Within ωB97M-V/SMD//B3LYP-D4, the intermediate in the aqueous cleavage of the Ge-O bond of GeH2(GeH3)-OH (a cluster model of germanium) by OH⁻ (3 further explicit waters, etchant at 1 mol/L, associative path; at this point: adduct) is found to have a Ge-O Wiberg bond order (bond to the leaving group) of 0.43, an intrinsic atomic orbital charge on the central Ge of 0.69 e and an intrinsic atomic orbital charge on the leaving O of -0.93 e. An O atom (bonded to 1 In and 2 Zn at 1.93 to 2.02 Å) in amorphous In-Zn oxide (In:Zn = 1:3) (defect-free, quenched sample 6) was studied in HSE06 on r2SCAN geometries (remark: such values missed their lab check; a learned potential made the glass), where its quadrupole coupling C_Q of ¹⁷O equals 2.41 MHz. An O atom (bonded to 3 In; to 3 In and 1 Ga without the defect; 2.96 Å from the defect) at an O vacancy holding one H (charge -1; as H on metal; the missing O was bonded to 4 In; nearest metals In at 2.0 Å, In at 2.1 Å, In at 2.3 Å, In at 2.4 Å and In at 3.8 Å) in In-Ga-O in the amorphous phase (In:Ga at. ratio 1:1) was studied in LAK on r2SCAN geometries (remark: such values missed their lab check; a learned potential made the glass; it may ionize in a larger cell; metals trap two of the electrons, and in HSE06 such forms are almost never as stable as charge +1), where its quadrupole coupling C_Q of ¹⁷O equals 1.72 MHz. Within transition-state theory on HSE06-D3(BJ)//r2SCAN+rVV10 with a ωB97M-V cluster correction, the etch step (*N)2(*NH)Si(SH) + HCl(g) → (*N)2(*NH)SiCl + H2S(g) (HCl replacing SH) on β-Si₃N₄(0001) with 6.0 × 10¹⁴ NH₂/cm² and 6.0 × 10¹⁴ NH/cm² (1.50 nm² cell) (remark: r2SCAN+rVV10 missed its lab check on barriers; a higher saddle may lie on the way; a lower path may exist; a proton is already shared or passed in the adsorbed state; the saddle may be that of another motion) is found to have a log10 of the rate constant of crossing the barrier in s⁻¹ (from the adsorbed state, 25 °C) of -23.3, a log10 of the rate constant of crossing the barrier in s⁻¹ (from the adsorbed state, 250 °C) of -7.2 and a log10 of the rate constant of crossing the barrier in s⁻¹ (from the adsorbed state, 600 °C) of 1.5. Within r2SCAN molecular dynamics, the recoil ejection of MoCl from the surface of initially bare Mo(100), then modified (added Cl: 5.1 per nm²) (kick along the outward normal to the group MoCl as a whole with ligands that it shared with its neighbours, which has 9 Mo-Mo and 1 Cl-Mo bonds to the surface and whose Mo lies 2.12 Å below the highest atom, 0.79 nm² cell at 0 K, one trajectory after a recoil of 8.187 eV) is found to have a kinetic energy of the MoCl along the normal (at 176.04 fs) of 0.81 eV and a kinetic energy of the MoCl along the normal (at 229.62 fs) of 0.48 eV. Within optB88-vdW on rev-vdW-DF2 geometries, an ordered monolayer of the phosphonic acid C6H6F9O3P (R-PO(OH)2 → RPO3H* + ½ H2, R = 1H,1H,2H,2H-perfluorohexyl) on pristine Al(111) (3.63 molecules per nm², 1 per cell) (remark: not checked against measurements; noisy by about 0.05 eV) is found to have a work function of the uncoated surface of 4.23 eV. The complex formed by a substitutional Au atom and vanadium at an interstitial site in Si (net spin 2 μB at charge 0 and 3 μB at charge -1) was studied in HSE (remark: other motions may carry the capture; such barriers missed their lab check, and real ones can be far lower), where its Marcus capture barrier (hole capture at charge -1) equals 0.92 eV. Within optB88-vdW//rev-vdW-DF2, Si₂Cl₆* → 2 SiCl₃* on Si-terminated tetragonal MoSi₂(112) with 9.7 O/nm² preadsorbed (1.24 nm² cell) (remark: the same calculation in rev-vdW-DF2 missed its lab check on clean surfaces' barriers; the surface itself rearranges; the layer rearranges into a lower form than its reference; counts from the reactant's rearranged layer; the top may be too high, as its layer is in a higher form than the reactant's; the search may have missed a lower arrangement of the layer; may include a further rebuilding of the surface; a lower path may have been missed; only an estimate, as no saddle converged) is found to have an activation barrier from the adsorbed reactant of 1.87 eV. cleavage of a bond to I in SiI₃N(C(CH₃)(NCH₃))(CH₃)* forming SiI₂N(C(CH₃)(NCH₃))(CH₃)* and I* on CoSi₂(110) terminated by a mixed Co/Si layer was studied in rev-vdW-DF2 (remark: the saddle has no imaginary mode on a rigid slab; DFT didn't follow the whole path), where its Si-I distance in the transition state (breaking bond) equals 2.55 Å, its net Bader charge on the adsorbate in the transition state equals -1.14 e and its zero-point correction to the forward barrier equals -0.01 eV. The band of the rock of CH3 bonded to Al (the higher in wavenumber of 2 such; 2 modes per cell) at the reacting site before the step O-H* + O-AlMe2* → (O)2AlMe* + CH4 (earlier: AlMe3 monomer binds at O-H and loses Me as CH4) on amorphous InGaZnO₄ with 6.9 OH/nm² (1.2 nm² cell) was studied in GGA-PBEsol (remark: not checked against measurements; one small patch, and a learned potential made the glass; rough, from few k-points), where its infrared intensity (per cell, summed over both in-plane directions) equals 210 km/mol. Hf₀.₅Zr₀.₅O₂ (polar orthorhombic, No. 29) doped with Ca and Ta on 3.12% and 6.25% of the cation sites respectively (stress-free, one quasi-random Zr15Hf14Ta2CaO64 cell, uniform polarization reversal through the tetragonal structure) was studied in r2SCAN+rVV10 (remark: this method missed its lab check; real films switch at far lower fields), where its intrinsic coercive field from the path's steepest slope (forward) equals 13.3 MV/cm and its intrinsic coercive field from the path's steepest slope (backward) equals 13.7 MV/cm. Within r2SCAN with half a core hole, an O atom (neighbours Zn at 1.94 Å (which has 4 O), Zn at 1.98 Å (5 O), In at 2.11 Å (5 O), In at 2.21 Å (6 O)) in In-Zn-O in the amorphous phase (In:Zn at. ratio 1:1) (defect-free, quenched sample 6, 1 eV broadening, energy scale calibrated to ZnO's measured peak) (remark: not checked against measurements; a learned potential made the glass) is found to have a peak cross-section of the O K-edge absorption (1st of 3 peaks) of 1.15 Mb, a peak cross-section of the O K-edge absorption (2nd of 3 peaks) of 1.07 Mb and a peak cross-section of the O K-edge absorption (3rd of 3 peaks) of 0.50 Mb. C on O's site next to Ga on Al's site in alpha-Al2O3 [R-3c] (charge +3, C1 symmetry, local vibrational mode: the 2nd highest of 2, an asymmetric O-C-O stretch) was studied in r²SCAN, where its share of the mode's kinetic energy (on the defect's C) equals 0.55, its share of the mode's kinetic energy (on an O 1.43 Å from the defect's C) equals 0.23, its share of the mode's kinetic energy (on an O 1.41 Å from the defect's C) equals 0.06 and its angle of the motion from the c axis (for the defect's C) equals 69 degrees. the aqueous cleavage of the Zn-O bond of Zn(OH)(H2O)2-OZn(OH)(H2O)2 (a cluster model of an oxide of In, Ga, Zn or Sn, such as IGZO or ITO) by acetic acid (3 further explicit waters, etchant at 1 mol/L, a path on which the metal first binds the new group) was studied in ωB97M-V/SMD//B3LYP-D4 (remark: this method missed its lab check; the metal has fewer neighbors than in many solids, so may react far more easily than its film; the metal may hold too few waters; ωB97M-V's barriers on metals are below measured ones; forms with a further bridge, which can be much lower, were left out), where its gas-phase electronic part of the Gibbs energy barrier at 25 °C equals 2.6 kJ/mol, its continuum solvation part of the Gibbs energy barrier at 25 °C equals 29.3 kJ/mol, its zero-point part of the Gibbs energy barrier at 25 °C equals -0.3 kJ/mol, its thermal enthalpy part of the Gibbs energy barrier at 25 °C equals -4.7 kJ/mol and its entropic (-TΔS) part of the Gibbs energy barrier at 25 °C equals 8.9 kJ/mol. A surface Hf atom (bonded to 6 O, and to O of the adsorbate; 4.0 Å below the adsorbate-free surface's top heavy atom) beside intact adsorbed acetylacetone (enol) on a-HfO₂ (6.7 F/nm²) (coverage 0.84 per nm²) was studied in r2SCAN ΔSCF on r2SCAN+rVV10 geometries (remark: its lab check passed, but had no case like this; one small patch, and a learned potential made the glass; the surface is metastable, as it has a lower form; its calibration, in a metal, may not carry over; less sure for a transition metal in a compound), where its core-level Hf 4f7/2 binding energy (from the vacuum level of the adsorbate-free surface, calibrated to one measured line) equals 21.93 eV. P substituted at Ni sites of the NiAl(110)/graphene bilayer coincidence interface (one solute atom per 1.04 nm², matched at 9:20 surface cells, rotated by 30°, graphene strained by 0.8% and -1.2%) was studied in RPBE+D4 (remark: the same calculation in r2SCAN missed its lab check; an idealized interface, with no sites tried inside the graphene), where its Rice-Wang change in the work of separation per solute atom (negative if embrittling) (solute on the NiAl fracture surface) equals 0.07 eV. Within ωB97M-V/SMD//B3LYP-D4 with no outer waters, [RuBr₂(H₂O)₄]⁺ dissolved in water (octahedral, doublet) is found to have a lowest Wiberg bond order from Ru to Br of 0.69, a highest Wiberg bond order from Ru to Br of 0.70, a lowest Wiberg bond order from Ru to water of 0.29 and a highest Wiberg bond order from Ru to water of 0.33. Fe diffusion via vacancies in IrSi [Pnma, no. 62] (on Ir's site, paired with a vacancy of Ir, axes b < a < c) was studied in optB86b-vdW on r2SCAN geometries (remark: not checked against measurements), where its solute-vacancy binding energy (positive if they attract) equals 0.00 eV. RuSi [Pm3̄m, no. 221] (under a constant hydrostatic pressure of 4 GPa, in tension along [111], other stresses relaxed, stress and strain counted from the hydrostatic state) was studied in GGA-PBEsol (remark: past the first instability in r2SCAN), where its true tensile stress (at 10% tensile strain) equals 18.3 GPa, its true tensile stress (at 12.5% tensile strain) equals 20.6 GPa, its true tensile stress (at 15% tensile strain) equals 22.1 GPa, its true tensile stress (at 17.5% tensile strain) equals 23.0 GPa, its true tensile stress (at 20% tensile strain) equals 23.5 GPa and its true tensile stress (at 22.5% tensile strain) equals 23.7 GPa. the gas-phase abstraction Ir(Me-amd)(CO)2 + OH → Ir(CH3NC(CH2)NCH3)(CO)2 + H2O (Me-amd: N,N'-dimethylacetamidinate) was studied in transition-state theory with Eckart tunneling on ωB97M-V//ωB97X-D3(BJ) (remark: not checked against measurements; overstated, as the saddle lies below the reactants), where its log10 of the reaction probability per collision (100 °C, high-pressure limit) equals -2.6, its log10 of the reaction probability per collision (200 °C, high-pressure limit) equals -3.2, its log10 of the reaction probability per collision (300 °C, high-pressure limit) equals -3.6 and its log10 of the reaction probability per collision (400 °C, high-pressure limit) equals -3.8. Within optB88-vdW//rev-vdW-DF2, c-CH₂CH₂CH₂CH₂CH₂CH₂CH₂CH₂/Pt(111) (remark: the same calculation in rev-vdW-DF2 missed its lab check) is found to have an adsorption energy (negative if bound) of -0.98 eV and a formation energy (against CH4(g) and H2(g)) of 4.48 eV. Within r²SCAN, ZrO₂:Si,Ti (3.12 and 3.12 cat%, respectively) in the monoclinic P21/c phase (stress-free, one quasi-random Zr30SiTiO64 cell) (remark: not checked against measurements) is found to have a mean optical permittivity of 4.83. SiGe:Mn (F-43m, N_Mn = 7.3×10²⁰ cm⁻³, 3.12% of Ge sites) (ordered alloy, periodic array of neutral dopants, at the undoped r2SCAN lattice, no spin-orbit coupling) was studied in HSE06 on r2SCAN geometries (remark: not checked against measurements; the valence band edge is ill-defined), where its calculated mean energy of the majority-spin impurity band in the gap (above the valence band edge) equals 0.50 eV, its calculated bottom of the majority-spin impurity band in the gap (above the valence band edge) equals 0.26 eV, its calculated top of the majority-spin impurity band in the gap (above the valence band edge) equals 0.72 eV, its filling of the majority-spin impurity band in the gap equals 0.0 %, its share on Mn of the majority-spin impurity band in the gap equals 18 % and its share on Mn's neighbors of the majority-spin impurity band in the gap equals 25 %. A C atom (bonded to 2 H, N and C; C-N 1.46 Å, C-C 1.53 Å; one of 3 alike) of intact adsorbed Hf(NEtMe)4 on C-type (bixbyite) In₂O₃(111) without adsorbates (coverage 0.56 per nm²) was studied in PBEsol ΔSCF on r2SCAN+rVV10 geometries (remark: its lab check passed, but had no case like this), where its core-level C 1s binding energy (from the vacuum level of the adsorbate-free surface, calibrated to one measured line) equals 290.87 eV. The etch step F2(g) → F (on a further Si) + F (on the site's own Ge), with the surface's Si-Ge and Ge-Si parted, and Si-Ge formed (the first reaction of F2 near the Ge-Ge back bond of (*Ge)(*Si)(*SiH)GeH) on (100)-oriented Si₀.₅Ge₀.₅ with a 2×1 surface whose dimer atoms each carry one H (at a site with one Ge that starts bonded to H at 1.54, Si at 2.40, Si at 2.46 and Ge at 2.44 Å, 1.22 nm² cell) was studied in r2SCAN+rVV10 (remark: its k-points omit Γ, so the gap may be too wide; one random arrangement of the alloy), where its highest occupied level of the slab (before the step, relative to vacuum) equals -5.06 eV and its lowest unoccupied level of the slab (before the step, relative to vacuum) equals -3.38 eV. zinc atom in place of aluminum at the Σ5 [001](310) symmetric tilt grain boundary in L12 Al₃Sc (most stable site, one solute atom per 1.06 nm²) was studied in r²SCAN, where its shortest Zn-Al distance from the solute equals 2.61 Å, its shortest Zn-Sc distance from the solute equals 3.00 Å, its Bader charge of the Zn solute equals -1.00 e and its Voronoi volume of the Zn solute equals 16.6 Å³. Within r²SCAN, the Si vacancy near the interface of an Al₂O₃ layer on 4H-SiC(0001) (5.9 Å into the 4H-SiC from interface 1, the Si face, (0001), of 4H-SiC against Al2O3, at a site bonded to 4 C, Fermi level at the VBM of 4H-SiC, against Si) (remark: one site in one model; the defect moves or rebonds away from this site; not checked against measurements) is found to have a formation energy (charge +2) of 4.76 eV, a formation energy (charge +1) of 5.72 eV and a formation energy (charge 0) of 7.38 eV. Be on Si's site next to Mg on Si's site in 4H-SiC [P63mc] (4H polytype, charge 0, spin 1, on the hexagonal site of Si and the hexagonal site of Si, about C1 symmetry, nucleus: C with 3 Si at 1.86 to 1.90 Å, 5.52 Å from the atom with the most spin) was studied in r2SCAN on HSE06 geometries (remark: may be spin-contaminated), where its net spin on the atom (in its Voronoi cell) equals -0.249 electrons. Within transition-state theory on HSE06-D3(BJ)//r2SCAN+rVV10, the reaction SiHCl3(g) → SiCl3* + H* (dissociative adsorption; SiCl3 goes to the Sn atom and H to the Ge atom) at the two atoms of one dimer (bare Ge and bare Sn) on unpassivated, adsorbate-free Ge(001) surface, 2×1 (2.56 nm² cell) (remark: r2SCAN+rVV10 missed its lab check on barriers) is found to have a log10 of the rate of crossing the barrier in s⁻¹ (from the gas at 1 Torr, per free site, 300 °C) of -1.8, a log10 of the rate of crossing the barrier in s⁻¹ (from the gas at 1 Torr, per free site, 400 °C) of -1.3, a log10 of the rate of crossing the barrier in s⁻¹ (from the gas at 1 Torr, per free site, 500 °C) of -1.0, a log10 of the rate constant of crossing the barrier in s⁻¹ (from the adsorbed state, 300 °C) of 4.3, a log10 of the rate constant of crossing the barrier in s⁻¹ (from the adsorbed state, 400 °C) of 5.4 and a log10 of the rate constant of crossing the barrier in s⁻¹ (from the adsorbed state, 500 °C) of 6.2. An O atom (bonded to 1 In, 1 Ga and 1 Zn at 1.82 to 2.17 Å) in amorphous 3:1:1 indium-gallium-zinc oxide (defect-free, quenched sample 6) was studied in r²SCAN (remark: such values missed their lab check; a learned potential made the glass), where its quadrupole coupling C_Q of ¹⁷O equals 4.73 MHz and its field-gradient asymmetry η equals 0.43. Substitutional vanadium on the Al site in AlN (net spin 2 μB at charge 0 and 3 μB at charge -1) was studied in HSE (remark: such barriers missed their lab check, and real ones can be far lower), where its Marcus capture barrier (electron capture at charge 0) equals 0.01 eV. Within ωB97M-V/SMD//B3LYP-D4, the aqueous cleavage of the Si-Cl bond of Si(SiH3)3-Cl (a cluster model of silicon after a halogen's etch) by HF (3 further explicit waters, etchant at 1 mol/L, associative path) (remark: this method missed its lab check) is found to have an electronic energy of the first transition state relative to the separated reactants (Si-F forms and H transfer) of -19.1 kJ/mol.